Calculated properties

Nb2Ni3Ga(11-22) surface (P63/mmc) by DFT-r2SCAN => WF 4.4 eV
Fe2Al9(1 0 -2) surface (P21/c) by DFT-r2SCAN => WF 4.1 eV